First-principles data

The reaction O-H* + AlEt3 → O-AlEt2* + C2H6 (first ligand exchange) on amorphous Ta2O5 with 4.7 OH per nm² (1.27 nm² cell) was studied in ωB97M-V//r2SCAN+rVV10 (remark: not checked against measurements; includes a rearrangement after desorption; one patch of a glass that a learned potential made), where its E_des (product) equals -0.59 eV.

LuRu2Si2 in No. 139 (r2SCAN structure) was studied in LAK + Boltzmann transport with a constant mean free path (remark: the same calculation in r2SCAN missed its lab check), where its apparent carrier concentration from the magnitude of the mean Hall coefficient at 295 K equals 4.01 ×10²² cm⁻³ and its Hall mobility at 295 K divided by the mean free path in nm equals 1.21 cm² V⁻¹ s⁻¹.

polar orthorhombic (Pca21) Hf0.5Zr0.5O2 with Y on 6.25% of the cation sites and compensating vacancies on 1.56% of the O sites ((111) film at 0% biaxial strain, one quasi-random Hf15Zr15Y2O63 cell, uniform polarization reversal through the tetragonal structure) was studied in DFT-r2SCAN (remark: not checked against measurements), where its energy barrier for polarization reversal equals 48.3 meV per formula unit, its ΔE between final and initial polarization states, E_final − E_initial, with dopants kept on their original sites equals 16.3 meV per formula unit and its P_sp (half the switching charge along c) equals 47.1 μC/cm².

An O atom (bonded to 2 In and 2 Zn at 1.96 to 2.18 Å) in amorphous In-Ga-Zn oxide (In:Ga:Zn = 3:1:1) (defect-free, quenched sample 4) was studied in DFT-r2SCAN (remark: such values missed their lab check; a learned potential made the glass), where its nuclear quadrupole coupling constant C_Q of ¹⁷O equals 1.93 MHz and its quadrupole asymmetry parameter η equals 0.81.

Within PBE0-D3(BJ)//ωB97X-D3(BJ), the gas-phase dissociative ionization e⁻ + CuCp(py) → Cu(py) + Cp⁺ + 2 e⁻ (py: pyridine) (remark: not checked against measurements) is found to have a minimum energy thermochemically required for the reaction at 0 K of 11.44 eV.

An ordered monolayer of the phosphonic acid C12H27O3P (R-PO(OH)2 → RPO3H* + ½ H2, R = dodecyl) on bare TiN(100) was studied in rev-vdW-DF2 (remark: not checked against measurements; a small difference, which magnifies errors), where its reaction energy per additional molecule as coverage goes from 3.20 to 3.74 nm⁻² (negative if favourable) equals -3.8 eV and its reaction energy per additional molecule as coverage goes from 3.74 to 4.48 nm⁻² (negative if favourable) equals -4.5 eV.

Mo(NH)I3 adsorbed on Mo/N-terminated β-Mo2N(001) was studied in rev-vdW-DF2 (remark: the program warned about an electronic state; some starts fell apart, so it may be short-lived), where its q_ads (Bader) equals -1.09 e, its work function change upon adsorption at one adsorbate per 1.08 nm² equals 0.02 eV and its upper end of the adsorbate's harmonic vibrational spectrum equals 3346 cm^-1.

Within transition-state theory on r2SCAN+rVV10, the etch step (*Si)2SiCl2 + HCl(g) → (*Si)SiCl3 + *SiH (HCl breaking the Si-Si back bond; once the site has reacted with 1 HCl) on (111) surface of silicon with one H atop every top-layer Si atom (1.15 nm² cell) (remark: this method missed its lab check on barriers) is found to have a log10(rate/s⁻¹) per free site, from the gas at 1 Torr and 25 °C of -22.0, a log10(rate/s⁻¹) per free site, from the gas at 1 Torr and 250 °C of -11.4, a log10(rate/s⁻¹) per free site, from the gas at 1 Torr and 600 °C of -5.6, a log10 of the rate constant (s⁻¹) from the adsorbed state at 25 °C of -15.8 and a log10 of the rate constant (s⁻¹) from the adsorbed state at 250 °C of -4.0.

An O atom (bonded to 2 In, 1 Ga and 1 Zn at 1.83 to 2.27 Å) in amorphous In-Ga-Zn oxide (In:Ga:Zn = 2:1:1) (defect-free, quenched sample 3) was studied in r2SCAN with semicore states (remark: such values missed their lab check; a learned potential made the glass), where its nuclear quadrupole coupling constant C_Q of ¹⁷O equals 2.26 MHz.

Ag at the Mo(001)/TiN(001) coincidence interface (one solute atom per 0.79 nm², matched at 8:9 surface cells, rotated by 45°, TiN strained by -0.7% and -0.7%) was studied in DFT-PBEsol (remark: not checked against measurements; an idealized interface, with no sites tried inside the TiN), where its min E_seg vs. substitutional solute in bulk Mo (E_seg < 0: segregation favored) equals -2.23 eV.

a free-standing (011) film of 7 cation layers cut from monoclinic (P21/c) HfO2 (bare) was studied in r2SCAN+rVV10 (remark: not checked against measurements; the k-mesh can miss a band edge), where its electron affinity (EA) from the bulk conduction band minimum, higher-vacuum-level face equals 2.30 eV and its E_vac − E_CBM(bulk) at the face with the lower vacuum level equals 1.81 eV.

The magnesium-vacancy pair (MgSi–VO) in α-quartz silicon dioxide (charge 0) was studied in DFT-r2SCAN, where its Bader charge of one Si atom 2.3 Å from the defect center equals 3.21 e, its average Bader charge of 2 O atoms 2.3 Å from the defect center equals -1.60 e, its Bader charge of one O atom 2.5 Å from the defect center equals -1.62 e, its Bader charge of one O atom 2.7 Å from the defect center equals -1.58 e, its Bader charge of one O atom 3.3 Å from the defect center equals -1.59 e and its Bader charge of one Si atom 3.3 Å from the defect center equals 3.23 e.

Within r2SCAN+rVV10//rev-vdW-DF2, the reaction SiH4* + Cl* → SiH3* + HCl* on Si-terminated C54-TiSi2(111) precovered with 10.3 Cl per nm² (1.36 nm² cell) (remark: the same calculation in rev-vdW-DF2 missed its lab check on clean surfaces' barriers; the surface itself rearranges; the layer rearranges into a lower form than its reference; the layer has a lower arrangement that the search missed; the layer rearranges into a higher form than its reference, and a lower one may exist; may include a further rebuilding of the surface; a lower path may have been missed; only an estimate, as no saddle converged) is found to have an energy barrier measured from the isolated adsorbed reactants of 2.53 eV.

CaAuIn2 in No. 63 (r2SCAN structure, axes a < c < b) was studied in r2SCAN + Boltzmann transport with a constant mean free path (remark: this method missed its lab check), where its apparent carrier concentration from the magnitude of the mean Hall coefficient at 295 K equals 5.76 ×10²² cm⁻³ and its Hall mobility at 295 K divided by the mean free path in nm equals 0.536 cm² V⁻¹ s⁻¹.

the reaction CH2CH* → CH2* + CH* on Ir(111) was studied in r2SCAN+rVV10//rev-vdW-DF2 (remark: the same calculation in rev-vdW-DF2 missed its lab check), where its forward activation barrier from the adsorbed reactant equals 1.15 eV.

heavily tin-doped InAs (F-43m, 1.1×10²¹ dopant atoms/cm³ on 6.25% of the indium sites) (periodic array of neutral dopants, at the undoped r2SCAN+rVV10 lattice, no spin-orbit coupling) was studied in LAK on r2SCAN geometries (remark: the same calculation in HSE06 missed its lab check; the sampled k-points may miss some valleys), where its optical band gap widening (undoped host, same electron concentration, jellium background) equals 1.411 eV, its electron optical effective mass (undoped host, same electron concentration, jellium background) equals 0.270 m_e and its unscreened plasma frequency of the undoped host with the same number of electrons in a jellium background equals 2.38 eV.

Within transition-state theory on r2SCAN+rVV10, MoCl5 adsorbed on a full inhibitor layer of thiophene (bound by thiophene → C4H4S*; 2.6 per nm²), less one molecule per cell, on clean Mo(110) surface (1.54 nm² cell) (remark: not checked against measurements; with estimated vibrations) is found to have an E_a(molecular desorption, 400 °C) in the Arrhenius rate law of 4.22 eV, a log10 of the prefactor of molecular desorption in s⁻¹ at 400 °C of 18.1, a decadic logarithm of the molecular desorption rate constant in s⁻¹ at 250 °C of -22.7, a decadic logarithm of the molecular desorption rate constant in s⁻¹ at 400 °C of -13.6 and a decadic logarithm of the molecular desorption rate constant in s⁻¹ at 550 °C of -7.8.

Within DFT-r2SCAN, an O vacancy (charge +1; the missing O was bonded to 1 Ga and 2 Zn; nearest metals Zn at 1.8 Å, Zn at 2.6 Å, Ga at 3.5 Å, Zn at 3.6 Å and Zn at 3.6 Å) in InGaZnO4 (amorphous) (remark: not checked against measurements; a learned potential made the glass; it may ionize in a larger cell; this form is never the stable one in HSE06) is found to have a standard deviation of the full EPR spectrum due to In, Ga and H hyperfine splittings of 8.9 mT, an rms EPR linewidth ΔB_rms (whole pattern, In, Ga and H hyperfine structure, top-contributing nucleus left out) of 7.6 mT and a normalized participation ratio of the spin density (~170-atom cell) of 0.031.

the gas-phase protolysis SiH3N(CH3)2 + HCl → SiH2ClN(CH3)2 + H2 was studied in ωB97X-D3(BJ), where its ΔS of reaction at 1 bar and 298 K equals -30.3 J/(mol K) and its reaction zero-point energy change ΔE_ZPE equals -5.6 kJ mol⁻¹.

Within TASK on r2SCAN geometries, cubic In2O3 (Ia-3) doped with 1.9×10²¹ cm⁻³ Cl (4.17% of the O sites) (periodic array of neutral dopants, at the undoped r2SCAN lattice, no spin-orbit coupling) (remark: the same calculation in HSE06 missed its lab check) is found to have a band-filling shift of the absorption edge for as many electrons in the rigid bands of the dopant-free host of 1.623 eV, an optical effective mass m*_opt from rigidly filling the undoped host's conduction band with as many electrons of 0.461 m_e and a bare plasma energy for the same number of electrons in the rigid bands of the undoped host of 2.39 eV.

Within ωB97X-D3(BJ), gaseous Mo(NtBu)H2 (name: (tert-butylimido)dihydridomolybdenum) is found to have a distance between Mo and N of 1.685 Å, a Mo–H distance (center to ligand) of 1.767 Å, a H-Mo-H bond angle of 135 deg, a minimum H-Mo-N angle of 112 deg and a ∠(H–Mo–N)_max of 113 deg.

Within PBEsol (partly with r2SCAN force constants) + T-matrix and Boltzmann transport, tin-site calcium (CaSn) in rutile stannic oxide (charge -2, no free-carrier scattering, 1e20 defects/cm³) (remark: the same calculation in r2SCAN missed its lab check on dopants that give free carriers; the defect's scattering is probably a little low) is found to have a ⟨τ_ph-def⁻¹⟩ at 1.5 THz of 0.99 ns⁻¹, a ⟨τ_ph-def⁻¹⟩ at 2 THz of 2.9 ns⁻¹, a ⟨τ_ph-def⁻¹⟩ at 3 THz of 43 ns⁻¹, a ⟨τ_ph-def⁻¹⟩ at 4 THz of 60 ns⁻¹, a ⟨τ_ph-def⁻¹⟩ at 6 THz of 120 ns⁻¹ and a ⟨τ_ph-def⁻¹⟩ at 8 THz of 83 ns⁻¹.

the gas-phase abstraction pathway from Al(C2H5)3 + CH3 to Al(CH3CH)(C2H5)2 + CH4 was studied in transition-state theory with Eckart tunneling on PBE0-D3(BJ)//ωB97X-D3(BJ), where its decadic logarithm of the reaction rate constant in cm³ per molecule per second at 100 °C in the high-pressure limit equals -14.9, its decadic logarithm of the reaction rate constant in cm³ per molecule per second at 200 °C in the high-pressure limit equals -14.5, its decadic logarithm of the reaction rate constant in cm³ per molecule per second at 300 °C in the high-pressure limit equals -14.1 and its decadic logarithm of the reaction rate constant in cm³ per molecule per second at 400 °C in the high-pressure limit equals -13.8.

Within DFT-r2SCAN, the recoil ejection of CuF from the surface of initially clean Cu(111) with 4.6 F atoms added per nm² (kick along the outward normal to the group CuF as a whole with ligands that it shared with its neighbours, which has 9 Cu-Cu and 2 F-Cu bonds to the surface and whose Cu lies 1.45 Å below the highest atom, 0.66 nm² cell at 0 K) (remark: this method missed its lab check on differences between elements' cohesive energies) is found to have a frozen-fragment dissociation energy for loss of neutral CuF of 5.21 eV.

Within r2SCAN ΔSCF, an O atom (neighbours Ga at 1.84 Å (which has 4 O), In at 2.08 Å (6 O), In at 2.10 Å (5 O); 2.47 Å from the defect) at an O vacancy (charge 0; the missing O was bonded to 3 In and 1 Ga; nearest metals Ga at 1.7 Å, In at 2.0 Å, In at 2.5 Å, In at 2.7 Å and In at 3.2 Å) in amorphous InGaO_x (In/Ga = 1/1) (remark: not checked against measurements; a learned potential made the glass; it may ionize in a larger cell) is found to have an O 1s XPS binding energy shift vs. the mean over O atoms in the defect-free film of -0.09 eV.

Within optB86b-vdW on r2SCAN geometries, an aluminum interstitial defect (Al_i) in Nb4N3 in No. 139 (remark: not checked against measurements) is found to have a solution energy of Al relative to bulk Al of 4.66 eV.

An In atom (bonded to 5 O; 3.54 Å from the defect) at interstitial H (charge -1; as a hydroxyl; nearest metals Zn at 2.6 Å, In at 2.7 Å, In at 2.8 Å, Zn at 2.9 Å and In at 3.1 Å) in amorphous In-Zn oxide (In:Zn = 2:1) was studied in HSE06 on r2SCAN geometries (remark: such values missed their lab check, which had only other elements; a learned potential made the glass; it may ionize in a larger cell; metals trap two of the electrons, and in HSE06 such forms are almost never as stable as charge +1), where its ¹¹⁵In C_Q equals -102 MHz.

a shorted capacitor of wurtzite Al0.67Sc0.33N (0001) between Al(111) electrodes (8 cation planes thick, ordered alloy with zigzag chains of the rarer cation, fcc Al strained to fit the film, abrupt single-domain model, with 1 N removed and 1 O added for each outermost cation at its top interface, polarized away from the top interface) was studied in HSE06 band edges on the r2SCAN+rVV10 line-up (remark: this method missed its lab check), where its electron Schottky barrier height with polarization pointing away from the interface equals 0.96 eV, its φ_Bn at the interface where P points from the film into the electrode equals 1.49 eV, its hole SBH at the interface on the tail side of the polarization vector equals 3.36 eV and its p-type SBH (polarization into the interface) equals 2.83 eV.

Within HSE06 on r2SCAN geometries, an In atom (bonded to 5 O; 3.70 Å from the defect) at an O vacancy (charge 0; the missing O was bonded to 2 In and 1 Ga; nearest metals In at 1.7 Å, In at 1.9 Å, Ga at 2.3 Å, In at 3.3 Å and In at 3.7 Å) in amorphous multicomponent oxide with In, Ga and Zn cations in a mole ratio of 3:1:2 (remark: such values missed their lab check, which had only other elements; a learned potential made the glass; it may ionize in a larger cell) is found to have a ¹¹⁵In C_Q of -205 MHz.

the aqueous cleavage of the Si-Si bond of SiF-Si at a corner of a ten-atom cage cut from silicon and capped with H, as on a (111) face (a cluster model of silicon) by water (3 further explicit waters, in pure water, associative path) was studied in LC-ωPBE-D3(BJ)/SMD//B3LYP-D4 (remark: this method missed its lab check), where its Gibbs free energy of the reactant complex relative to the separated reactants at 25 °C equals 23.1 kJ mol⁻¹, its Gibbs energy of activation Δ‡G for TS1 measured from the isolated reactants (formation of the Si-O bond, 25 °C) equals 84.7 kJ mol⁻¹, its relative Gibbs energy of the intermediate adduct (25 °C, separated reactants taken as zero) equals 74.0 kJ mol⁻¹, its Gibbs free energy of TS2 (Si–Si cleavage with 2 H transfers) relative to the separated reactants at 25 °C equals 117.9 kJ mol⁻¹ and its G_rel of the product complex (25 °C, reference: infinitely separated reactants) equals -47.2 kJ mol⁻¹.

Tetrakis(dimethylamido)zirconium adsorbed on bare W(110) (1.13 nm² cell, gas at 10 Pa) was studied in transition-state theory on rev-vdW-DF2//r2SCAN+rVV10 (remark: this method missed its lab check on desorption), where its lg θ_eq for molecular adsorption at 250 °C, with no reactions considered equals 0.0.

wurtzite Al0.67Sc0.33N with Y on 8.33% of the cation sites ((0001) film at +1% biaxial strain, one quasi-random Al28Sc16Y4N48 cell) was studied in DFT-r2SCAN (remark: not checked against measurements), where its piezoelectrically stiffened longitudinal sound velocity along the c axis equals 8.19 km/s.